Calculated properties

crystal & symmetry & theory & E(lowest non-FM order) − E(FM) [meV per magnetic atom] \\
\hline
monoclinic Cl3 Cr1 S1 V1 & C2/c & r2SCAN+U+rVV10 & -60 \\